DFT results

## GeSb3Se6 (space group R3)
r2SCAN+rVV10 results
ωp: 1.59 eV
√⟨v_F²⟩: 3.08 ×10⁵ m/s
product of electrical resistivity ρ and carrier mean free path λ: 63.0 ×10⁻¹⁶ Ω m²
minimum plasma frequency: 1.16 eV
largest intraband plasma frequency: 1.76 eV
product of bulk resistivity and mean free path (ρ0λ) along the optimal axis: 53.9 ×10⁻¹⁶ Ω m²

## orthorhombic PdCa₃Sr (space group Amm2)
DFT (r2SCAN) results
ωp: 2.77 eV
√⟨v_F²⟩: 3.99 ×10⁵ m/s
product of electrical resistivity ρ and carrier mean free path λ: 27.1 ×10⁻¹⁶ Ω m²
minimum plasma frequency: 2.49 eV
largest intraband plasma frequency: 3.04 eV
product of bulk resistivity and mean free path (ρ0λ) along the optimal axis: 23.6 ×10⁻¹⁶ Ω m²